Computed values

formula & system & method & remark & mean length of the bonds involved in the stretch [Å] \\
\hline
amorphous SiO$_2$ surface carrying 4.1 × 10¹⁴ OH/cm² & band of the symmetric Si-C stretch of CH3 bonded to Si (mixed with the motion of the slab's own bonds; symmetric Si-O stretch of O bonded to two Si; one mode per cell) at the reacting site after the step O-H* + SiMe3(NMe2) → O-SiMe2(NMe2)* + CH4, cell area 1.5 nm² & r²SCAN+rVV10 & one small patch, and a learned potential made the glass; the product may have lower forms & 1.852 \\